{"compound": "boron at a Σ5 (001) twist boundary in body-centered cubic molybdenum", "system": "solute coverage 1.01 atoms/nm²", "method": "PBEsol", "remark": "the same calculation in r2SCAN missed its lab check", "lowest segregation energy E_seg,min with respect to the most stable solute site in bulk Mo (negative if bound) [eV]": -3.36}